Simulation summary

- polar orthorhombic (Pca21) ZrO2 with Y on 6.25% of the cation sites and compensating vacancies on 1.56% of the O sites, (001) film at +1% biaxial strain, one quasi-random Zr30Y2O63 cell, single domain, axis 1 the long one and 3 along the polarization as counted from fluorite: r2SCAN meta-GGA (remark: not checked against measurements) elastic constant C11 283 GPa, elastic constant C22 361 GPa, elastic constant C33 356 GPa, elastic constant C23 115 GPa, elastic constant C13 85 GPa, elastic constant C12 101 GPa
- Pca2₁ HfO₂ with Si on 6.25% of cation sites, the dopants filling neighbouring cation planes one after another along b, stress-free, Hf30Si2O64 cell, single domain, axis 1 the long one and 3 along the polarization as counted from fluorite: DFT (PBEsol) (remark: not checked against measurements; linear only in small strains) elastic constant C11 311 GPa, elastic constant C22 386 GPa, elastic constant C33 388 GPa, elastic constant C23 138 GPa, elastic constant C13 101 GPa, elastic constant C12 136 GPa